We ran SevenNet-0 (machine-learned potential) on TiCo<sub>2</sub>PdSi<sub>4</sub> (Pm, monoclinic) and found that its wavenumber of the lowest-lying optical phonon at the Brillouin zone centre (negative if imaginary) is 71.10 cm^-1.
When In<sub>2</sub>Al<sub>4</sub>As<sub>3</sub>Bi<sub>3</sub> (P3m1, trigonal) is calculated with PBEsol, the wavenumber of the lowest-lying optical phonon at the Brillouin zone centre (negative if imaginary) is 19.06 cm^-1.
We ran SevenNet-l3i5+D3(BJ) (machine-learned potential) on C<sub>7</sub>H<sub>9</sub>NO<sub>6</sub>S (P-1, triclinic) and found that its wavenumber of the lowest-lying optical phonon at the Brillouin zone centre (negative if imaginary) is 54.70 cm^-1.
We ran PET-MAD-S 1.6+D3(BJ) (machine-learned potential) on Ag<sub>2</sub>AlGaS<sub>4</sub> (I-4, tetragonal) and found that its wavenumber of the lowest-lying optical phonon at the Brillouin zone centre (negative if imaginary) is 39.21 cm^-1.